According to r2SCAN, K$_{2}$Al$_{2}$SeS$_{3}$ [#1] has an average electron effective mass of 0.33 m_0.